Computed values

Task: estimate the ωB97M-V/SMD//B3LYP-D4 with no outer waters and a literature proton hydration energy result for the aqueous half-reaction [RuF2(OH)3(H2O)]⁻ + e⁻ ⇌ [RuF2(OH)3(H2O)]²⁻ (remark: this method missed its lab check; the method's mean absolute error on like measurements is 0.49 V).
Answer: standard reduction potential E° versus the standard hydrogen electrode -0.11 V

Task: estimate the r2SCAN-D4/SMD//B3LYP-D4 with no outer waters and a literature proton hydration energy result for the aqueous half-reaction [Co(C3H2O4)(H2O)4]⁺ + e⁻ ⇌ [Co(C3H2O4)(H2O)4] (ligand, in any protonation state: malonate) (remark: the same calculation in ωB97M-V/SMD missed its lab check; the method's mean absolute error on like measurements is 0.26 V).
Answer: standard reduction potential E° versus the standard hydrogen electrode 0.91 V

Q: What does ωB97M-V/C-PCM//B3LYP-D4 with no outer waters and a literature proton hydration energy give for the aqueous half-reaction [Fe(C2H9N2)(OH)(H2O)4]³⁺ + e⁻ ⇌ [Fe(C2H8N2)(H2O)4]²⁺ + H2O (ligand, in any protonation state: ethylenediamine) (remark: the same calculation in ωB97M-V/SMD missed its lab check)?
A: The standard reduction potential E° versus the standard hydrogen electrode is 1.77 V.

Task: estimate the ωB97M-V/C-PCM//B3LYP-D4 with no outer waters and a literature proton hydration energy result for the aqueous half-reaction [Cu(C6H4O2)(H2O)2] + e⁻ ⇌ [Cu(C6H5O2)(OH)]⁻ + H2O (ligand, in any protonation state: catecholate) (remark: the same calculation in ωB97M-V/SMD missed its lab check; a ligand is largely a radical, so the oxidation state is only formal).
Answer: standard reduction potential E° versus the standard hydrogen electrode 0.27 V

Q: What does PBE0-D3(BJ)/SMD//B3LYP-D4 with no outer waters give for the aqueous half-reaction [Sn(OH)4(H2O)2] + 2 H⁺ + 2 e⁻ ⇌ [Sn(OH)2(H2O)] + 3 H2O (remark: the same calculation in ωB97M-V/SMD missed its lab check; the method's mean absolute error on like measurements is 0.38 V)?
A: The standard reduction potential E° versus the standard hydrogen electrode is 0.38 V.

Task: estimate the r2SCAN-D4/SMD//B3LYP-D4 with no outer waters result for the aqueous half-reaction [Cr(OH)2(H2O)4]⁺ + H⁺ + e⁻ ⇌ [Cr(OH)(H2O)4]⁺ + H2O (remark: the same calculation in ωB97M-V/SMD missed its lab check; the method's mean absolute error on like measurements is 0.26 V).
Answer: standard reduction potential E° versus the standard hydrogen electrode -0.64 V

Q: What does r2SCAN-D4/SMD//B3LYP-D4 with no outer waters give for the addition of one electron and one H⁺ to [MoO2(OH)(H2O)3]⁺ to give [MoO(OH)2(H2O)3]⁺ in aqueous solution (remark: the same calculation in ωB97M-V/SMD missed its lab check; the method's mean absolute error on like measurements is 0.26 V)?
A: The standard reduction potential E° versus the standard hydrogen electrode is -0.08 V.

Q: What does ωB97M-V/C-PCM//B3LYP-D4 with no outer waters give for the aqueous half-reaction [CrO2F2] + 2 H2O + 3 H⁺ + 3 e⁻ ⇌ [CrF2(OH)(H2O)3] (remark: the same calculation in ωB97M-V/SMD missed its lab check)?
A: The standard reduction potential E° versus the standard hydrogen electrode is 1.69 V.